Simulation summary

According to DFT (PBEsol), the (0001) face of trigonal Mn2 Ni9 Pt1 (P3̄m1) (12.3 Å film) has a magnetic moment per atom of 1.09 μ_B/atom.

At the DFT (r2SCAN) level, the (001) face of orthorhombic Ca3 Fe1 N3 (Cmcm) (5.0 Å film) shows a magnetic moment per atom of 0.43 μ_B/atom.

According to BEEF-vdW, Au7In2Ga2 (C2/m) (remark: doubtful: it relaxed to a cell whose proportions differ from the given one's by over 8%) has an atomic volume of 21.6 Å3/atom.

According to DFT (PBEsol), orthorhombic In3 Ir2 Rh1 Ti1 Zr2 (Amm2) (remark: doubtful: the average over energy may be far from the value at the Fermi level itself, and can even change the other way) has a DOS within ~0.4 eV of EF of 0.554 states/eV per atom.

At the DFT (PBEsol) level, the Oᵢ⁰ defect in rhombohedral ordered GeS₀.₂₅Se₀.₂₅Te₀.₅ (R3m) (32-atom cell, from the pure elements) (remark: doubtful: the cells may differ in a second way, such as a distortion that only some of them made, so their differences needn't come from the stated change) shows an E_f of -0.72 eV.

According to DFT (PBEsol), CsKMg2Sb2 (P4mm) has an electron effective mass of 0.28 m0.

According to DFT (r2SCAN), a neutral Cd vacancy in Mg2CdTeO6 (R3) (40-atom cell) has a M_tot per cell of 2 μB and a largest atomic spin magnetic moment of 0.403 μB.

At the DFT (r2SCAN) level, a neutral Fe vacancy in Hf4FeZn3 (P4/mmm) (32-atom cell, from the pure elements) (remark: doubtful: it includes the strain energy of another functional's geometry) shows an E_f of 1.59 eV.

According to DFT (PBEsol), the (110) face of carbon nitride imide (HC₂N₃) (7.7 Å film) has a surface formation energy of 0.40 J m⁻².

According to DFT (r2SCAN), MgTiAu4 (Cmmm) has a lattice constant a of 4.839 angstrom, a lattice constant b of 8.682 angstrom, a cell parameter along the c axis of 4.862 angstrom, a D_calc of 13.98 g/cm³, a nearest-neighbor distance averaged over all atoms of 2.789 angstrom and a shortest nearest-neighbor distance of 2.771 angstrom.

At the r2SCAN+rVV10 level, monoclinic F8 Ni1 Y2 (C2/m) shows a ΔHf of -3.87 eV atom⁻¹.

At the hybrid DFT (HSE06) level, the (101̄0) face of trigonal Ir1 Pd2 Te6 (P3̄1m) (6.2 Å film) (remark: doubtful: it includes the strain energy of another functional's geometry) shows a surface formation energy of 0.58 J m⁻².

At the GAM level, the V_Zn⁰ defect (8-fold site) in tetragonal Pd1 Rh2 Zn3 (P4/mmm) (24-atom cell, from the pure elements) (remark: doubtful: it includes the strain energy of another functional's geometry) shows an E_f of 3.24 eV.

According to DFT (PBEsol), the Ag_Cu defect in CuAl₂O₄ spinel (1 in 4) has a lattice constant a of 8.153 angstrom, a doped-site bond distance d_avg, averaged over the 4 nearest neighbours of 2.088 angstrom and a change in average atomic volume of 2.757 %.

According to N12, orthorhombic Pt1 Zn3 (Pmmn) has a DOS within ~0.4 eV of EF of 0.276 states/eV per atom.

At the rVV10 level, a sheet of CaPS3 (R-3) (2 layers) shows a hole conductivity effective mass (directional harmonic mean) of 2.291 m0.

At the r2SCAN+D3(BJ) level, a neutral Zn vacancy in Mg5Zn (R32) (48-atom cell, Zn-rich) (remark: doubtful) shows an E_f of 1.04 eV.

At the hybrid DFT (HSE06) level, Sr6TiO8 (Fm-3m) shows a calculated widest band gap in the vicinity of the Fermi level of 4.865 eV and a calculated gap between the highest occupied and lowest unoccupied levels of 4.865 eV.

At the r2SCAN+rVV10 level, the Sr_Cd defect in tetragonal As2 Cd1 (I4₁22) (1 in 16) (remark: doubtful: it includes the strain energy of another functional's geometry) shows a ΔE_sub of -1.67 eV.

According to DFT (r2SCAN), the Gaᵢ⁰ defect in trigonal Ba6 Ga1 Sb2 (P31m) (27-atom cell) has a maximum host-atom displacement Δr_max of 1.233 angstrom.

According to r2SCAN+rVV10, the V_Fe⁰ defect in tetragonal Ca1 Fe2 Si2 (I4/mmm) (25-atom cell, from the pure elements) (remark: doubtful: it includes the strain energy of another functional's geometry) has an E_f of 1.84 eV.

At the DFT (r2SCAN) level, the (100) face of orthorhombic Ba1 Ca1 Ge1 (Pnma) (4.2 Å film) shows a nearest-neighbor distance averaged over all atoms of 3.181 angstrom, a film thickness measured between the outermost atomic centers of 3.074 angstrom and a shortest nearest-neighbor distance of 3.070 angstrom.

At the B1WC level, the Zn_In defect in orthorhombic In1 Nb1 O4 (Pnc2) (1 in 4) shows a calculated widest band gap in the vicinity of the Fermi level of 3.590 eV, a calculated gap between the highest occupied and lowest unoccupied levels of 0.619 eV, a M_tot per cell of 1 μB and a largest atomic spin magnetic moment of 0.166 μB.

According to DFT (PBEsol), the (100) face of orthorhombic Au3 In1 Sn1 (Pmmn) (5.5 Å film) has a WF of 4.61 eV.

At the r2SCAN+rVV10 level, Na3InSb2 (P21/c) shows a calculated widest band gap in the vicinity of the Fermi level of 0.680 eV and a calculated gap between the highest occupied and lowest unoccupied levels of 0.680 eV.

According to TASK, the (001) face of tetragonal Na4 O5 U1 (I4/m) (6.9 Å film) has an ionization energy of 3.65 eV.

At the r2SCAN+D3(BJ) level, trigonal Nb2 Ru3 Ti1 (P3̄m1) shows a calculated electronic band gap of 0.00 eV.

According to rev-vdW-DF2, the (100) face of tetragonal Al1 Fe1 Mn1 (P4/nmm) (7.0 Å film) has a magnetic moment per atom of 1.16 μ_B/atom.

At the r2SCAN-L level, the Bi_Si defect (next to 2 Co and 2 Ni) in tetragonal Co3 Ni1 Si8 (P4/mmm) (1 in 32) shows a DOS within ~0.4 eV of EF of 0.274 states/eV per atom.

At the r2SCAN+SOC level, the (010) face of monoclinic C2 Ti1 Zr2 (C2/m) (9.3 Å film) (remark: doubtful: it includes the strain energy of another functional's geometry) shows a surface formation energy of 1.70 J m⁻².

At the AM05 level, the (100) face of orthorhombic Ba1 Ga6 Mg2 (Immm) (6.5 Å film) shows a WF of 3.24 eV.

According to DFT (r2SCAN), the Ga_Si defect in trigonal Mg2 O4 Si1 (P3̄m1) (1 in 6) has a M_tot per cell of 1 μB and a largest atomic spin magnetic moment of 0.207 μB.